Calculated properties

Within G0W0@ωB97X-D3(BJ)//ωB97X-D3(BJ), gaseous SeEtCl (name: chloro(ethyl)selenium) (remark: not checked against measurements) is found to have an EB of occupied level 11 (numbered from the HOMO, degenerate levels grouped) of 22.0 eV, an EB of occupied level 12 (numbered from the HOMO, degenerate levels grouped) of 24.8 eV and an EB of occupied level 13 (numbered from the HOMO, degenerate levels grouped) of 26.1 eV.